When Gd2Ir6B(100) surface [Fm-3m, no. 225] is calculated with PET-MAD, on a structure that it relaxed and DFT didn't, the adsorption energy of N by a learned potential, which relaxed the structure is -0.80 eV, the adsorption energy of O by a learned potential, which relaxed the structure is -1.16 eV and the adsorption energy of N less that of O by a learned potential, which relaxed the structure is 0.36 eV.
When YAuS2 [P63/mmc, no. 194] is calculated with r2SCAN+rVV10, the density is 5.53 g/cm³, the energy above competing phases is 77 meV/atom and the cohesive energy is 5.04 eV/atom.
When 1700 °C-grown diamond (C) B-doped to 10^19.65 cm⁻³ is calculated with HSE (25% exact exchange, 33% in cubic BN) defect energies in mass action, the log10 of the holes per cm³ is 18.11, the log10 of the solubility per cm³ is 19.82 and the supersaturation is -0.126 eV.
When ScGaO3 [P63cm, no. 185] is calculated with r²SCAN, the net moment is 0.00 μB per atom.